O interstitial in amorphous Ga-Zn-O (Ga:Zn = 5:1) (site where it relaxes to a peroxide ion in the 0 charge state, with one O coordinated to Ga at 1.92 and 2.02 Å and the other to Zn at 1.99 Å and Ga at 2.05 Å) was studied in DD-PBE0 (remark: a learned potential made the glass; not checked against measurements, and a related check on crystals missed; one site in one model), where its (0/-2) defect level below the bottom of the conduction band equals 2.48 eV and its (0/-2) defect level above the top of the valence band equals 2.23 eV.

N on O's site in amorphous In-Ga oxide (In:Ga = 1:5) (mean over 6 sites with 1 In + 2 Ga around the replaced O) was studied in HSE (remark: a learned potential made the glass; not checked against measurements, and a related check on crystals missed; the RPA puts such levels lower in energy), where its (+1/-1) defect level below the bottom of the conduction band equals 1.25 eV.

Within HISS, missing oxygen atom in amorphous In-Ga-Zn oxide with In, Ga and Zn in the atomic ratio 2:1:2 (number of atoms: 161, sample index: 6) (remark: a learned potential made the glass; not checked against measurements) is found to have an E_CBM − ε(+2/0), each charge state in its own ground-state site of -0.16 eV.

low-density amorphous InGaZnO4 (mass density 5.53 g/cm³) containing an O_i defect (site hosting a peroxide anion at net defect charge 0, cation–O distances 1.94 Å (Ga) and 2.19 Å (In) for one atom, 2.02 Å (Ga) and 2.14 Å (In) for the other) was studied in r²SCAN (remark: a learned potential made the glass; not checked against measurements, and a related check on crystals missed; the RPA puts such levels lower in energy; one site in one model), where its (0/-2) defect level below the bottom of the conduction band equals 0.96 eV.

Within HSE06 (relaxed in HSE06), O interstitial in amorphous In-Zn-O (In:Zn = 1:2) (at a site where it rests at charge 0 as a peroxide ion, with O bonded to In at 2.18 Å, In at 2.23 Å, In at 2.32 Å, and O bonded to Zn at 2.02 Å, Zn at 2.05 Å, Zn at 2.27 Å) (remark: a learned potential made the glass; not checked against measurements, and a related check on crystals missed; one site in one model; a lower form exists; includes a lasting rearrangement of the glass; a lower form of another sort isn't counted) is found to have a (-1/-2) defect level below the bottom of the conduction band of 1.02 eV and a (-1/-2) defect level above the top of the valence band of 0.99 eV.

an O vacancy holding one H in amorphous In-Ta oxide (In:Ta = 5:1) (mean over sites) was studied in r²SCAN (remark: a learned potential made the glass; not checked against measurements; the RPA puts such levels lower in energy; single trapped electrons weren't searched, and may be lower in hybrids; at some sites another trap is over 1 eV lower), where its (+1/-1) defect level below the bottom of the conduction band equals -0.86 eV and its +1/-1 defect level depth below the conduction band edge (positive = below EC), after any hop to a lower-energy site in each charge state equals -0.97 eV.

F on O's site in amorphous Ga-Zn oxide (Ga:Zn = 1:2) (at an O site originally bonded to Ga at 1.86 Å, Ga at 1.88 Å, Zn at 1.96 Å) was studied in HSE06 (relaxed in HSE06) (remark: a learned potential made the glass; not checked against measurements; one site in one model; one of its charges may have a lower form), where its (+1/-1) defect level below the bottom of the conduction band equals -0.40 eV.

oxygen vacancy in amorphous indium–gallium oxide (In:Ga atomic ratio 1:2) (number of atoms: 180, sample index: 4) was studied in DD-PBE0 (remark: a learned potential made the glass; not checked against measurements), where its E_CBM − ε(+2/0), each charge state in its own ground-state site equals 0.16 eV.

H interstitial in amorphous In-Si-O (In:Si = 5:1) (number of atoms: 155, sample index: 3) was studied in HSE06 (relaxed in HSE06) (remark: a learned potential made the glass; not checked against measurements; the RPA puts such levels lower in energy), where its Ec − E(+1/-1) between the ground-state sites of the two charge states (q = -1: hydride only) equals -0.74 eV and its E_CBM − ε(+1/-1), each charge state in its own ground-state site equals -0.36 eV.

O_i in a-In-Ga-Zn-O (In:Ga:Zn = 3:1:1) (site hosting a peroxo group at defect charge 0, one O having Zn and In neighbors at 1.99 and 2.18 Å respectively, its partner three In at 2.15, 2.24 and 2.64 Å) was studied in HISS (remark: a learned potential made the glass; not checked against measurements, and a related check on crystals missed; a single hole may be bound too weakly; one site in one model), where its (0/-1) defect level below the bottom of the conduction band equals 0.28 eV and its (0/-1) defect level above the top of the valence band equals 2.79 eV.

O_i in a-In-Ga-Zn-O (In:Ga:Zn = 1:1:2) (site hosting a peroxide anion at net defect charge 0, cation–O distances 1.93 Å (Ga) and 2.04 Å (Zn) for one atom, 1.89 Å (Ga) and 1.97 Å (Zn) for the other) was studied in HSE06 (relaxed in HSE06) (remark: a learned potential made the glass; not checked against measurements, and a related check on crystals missed; the RPA puts such levels lower in energy; one site in one model; includes a lasting rearrangement of the glass), where its (0/-2) defect level below the bottom of the conduction band equals 1.39 eV.

Substitutional chromium on the germanium site in tetragonal GeSi3 (P-4m2) (ordered alloy) was studied in DD-RSH-CAM (remark: may be too deep; less sure for a partly filled d or f shell; this method missed its lab check), where its (0/-1) defect level below the bottom of the conduction band equals 0.26 eV.